{"formula": "amorphous InGaZnO4 cooled from the melt at 3 K/ps", "case": "Zn atom (bonded to 5 O and 1 H; to 5 O without the defect; 1.75 Å from the defect) at an O vacancy holding two H (charge 0; as two H on metals; the missing O was bonded to 1 In, 1 Ga and 1 Zn; nearest metals Zn at 2.1 Å, In at 2.1 Å, Zn at 2.7 Å, Ga at 3.0 Å and Ga at 3.1 Å)", "xc": "HSE06 on r²SCAN geometries", "remark": "such values missed their lab check; a learned potential made the glass", "C_Q(⁶⁷Zn) [MHz]": -17.4}
{"formula": "a-SiC:H (42 at.% H, Si40C44H60)", "case": "reaction Si-H + HCl → Si-Cl + H2 of one molecule with one Si-H bond, at one 1.49 Å Si–H bond selected for a low transition-state energy, attacked Si coordinated by 1 H and 3 C, leaving H by 1 Si", "xc": "r²SCAN+rVV10", "remark": "this method missed its lab check on reaction energies; the glass is a bond-switching model", "ΔEr (free gas + empty glass → reacted glass + free gaseous byproduct, < 0 if favorable) [eV]": -0.87}
{"formula": "gas-phase reaction Ge(dmae)2 → Ge(dmae) + dmae", "case": "dmae: 2-dimethylaminoethoxo", "xc": "CCSD(T)//PBE0-D3(BJ)", "remark": "not checked against measurements", "DH_298 (bond dissociation enthalpy) [kJ mol⁻¹]": 408.9}
{"formula": "SiOCH model surface of methylated a-SiO2 (2.8 Si-CH3/nm², 1.4 OH/nm²)", "case": "reaction O-H* + Ru(EtCp)2 → O-Ru(EtCp)* + EtCpH (Ru(EtCp)2 = bis(ethylcyclopentadienyl)ruthenium) at a full inhibitor layer of methanesulfonic acid (bound by MeSO3H + OH* → CH3SO3* + H2O; 0.7 per nm²), 1.45 nm² supercell, gas pressure 10 Pa", "xc": "transition-state theory on rev-vdW-DF2//r²SCAN+rVV10", "remark": "not checked against measurements; one patch of a glass that a learned potential made; the slab may have a lower form; with estimated vibrations", "kB T² d ln k/dT for the reaction from the adsorbed state at 250 °C [eV]": 2.25, "log k (base 10, k in s⁻¹) for the surface reaction from the adsorbed state at 250 °C": -8.5, "log10 of the back-reaction rate constant in s⁻¹ at 250 °C": 7.4, "Arrhenius-form activation energy for release of the gaseous product from the surface at 250 °C [eV]": 1.26, "decadic logarithm of the rate constant for release of the gaseous product from the surface in s⁻¹ at 250 °C": 7.1, "log10 of the reaction probability per surface collision at 250 °C": -22.6}